Calculated properties

compound & space group & method & result & measured \\
\hline
NaSr5Zn6O12 & Pmn21 & r2SCAN & calculated density 5.33 g/cm³; energy relative to the most stable decomposition products 27 meV per atom; cohesive energy of the solid 4.33 eV per atom; D(E$_{F}$) 0.25 per eV per atom & - \\
Li3Ga2N3 & P3m1 & r2SCAN & calculated density 4.36 g/cm³; energy relative to the most stable decomposition products 63 meV per atom; cohesive energy of the solid 3.70 eV per atom & - \\
Ni$_{2}$PdGe$_{3}$ & Cmmm & r2SCAN & calculated density 8.14 g/cm³; cohesive energy of the solid 4.37 eV per atom; D(E$_{F}$) 0.317 per eV per atom & - \\
KNiVO$_{4}$ & R-3 & r²SCAN+U & calculated density 3.38 g/cm³; energy relative to the most stable decomposition products -18 meV per atom & - \\
TiNb$_{3}$N$_{6}$ & P2$_{1}$/m & r2SCAN & calculated density 6.99 g/cm³; energy relative to the most stable decomposition products 71 meV per atom; cohesive energy of the solid 6.47 eV per atom; D(E$_{F}$) 0.15 per eV per atom & - \\
Rh2CoGe & Fm-3m & r2SCAN & calculated density 10.61 g/cm³; energy relative to the most stable decomposition products 57 meV per atom; cohesive energy of the solid 5.17 eV per atom; D(E$_{F}$) 0.44 per eV per atom & - \\
InTa$_{3}$S$_{6}$ & R32 & r²SCAN+rVV10 & calculated density 6.40 g/cm³; cohesive energy of the solid 5.76 eV per atom; D(E$_{F}$) 0.415 per eV per atom & - \\
ThZr$_{2}$Ge$_{2}$N & Pmmn & r2SCAN & calculated density 8.70 g/cm³; energy relative to the most stable decomposition products 107 meV per atom; cohesive energy of the solid 6.12 eV per atom; D(E$_{F}$) 0.31 per eV per atom & - \\
LiCu4O5 & I4/m & PBEsol & calculated density 6.43 g/cm³; D(E$_{F}$) 0.66 per eV per atom & - \\
NiSc$_{2}$HfO$_{6}$ & R3 & r²SCAN+U & calculated density 6.11 g/cm³ & - \\
GeIr$_{2}$O$_{6}$ & Cmmm & r2SCAN & calculated density 9.95 g/cm³; energy relative to the most stable decomposition products 47 meV per atom; cohesive energy of the solid 5.10 eV per atom; D(E$_{F}$) 0.29 per eV per atom & - \\
hexagonal MoSi$_{2}$ & - & r2SCAN & calculated density 6.33 g/cm³; energy relative to the most stable decomposition products 30 meV per atom; cohesive energy of the solid 5.43 eV per atom & density = 6.29 g/cm³ (C40, hexagonal, X-ray) \\
YMg$_{15}$ & P3m1 & r2SCAN & calculated density 2.01 g/cm³; energy relative to the most stable decomposition products 30 meV per atom; cohesive energy of the solid 1.86 eV per atom; D(E$_{F}$) 0.42 per eV per atom & - \\
Sc$_{4}$Zr$_{5}$C$_{6}$N$_{2}$HF & R3m & r2SCAN & calculated density 5.36 g/cm³; energy relative to the most stable decomposition products 29 meV per atom; cohesive energy of the solid 6.83 eV per atom; D(E$_{F}$) 0.10 per eV per atom & - \\
Ba$_{13}$Au$_{14}$As$_{14}$ & P-3 & r2SCAN & calculated density 8.07 g/cm³; energy relative to the most stable decomposition products 17 meV per atom; cohesive energy of the solid 3.81 eV per atom; D(E$_{F}$) 0.15 per eV per atom & - \\
Ti3Si2B2 & P-6m2 & r2SCAN & calculated density 4.23 g/cm³; cohesive energy of the solid 5.87 eV per atom; D(E$_{F}$) 0.324 per eV per atom & - \\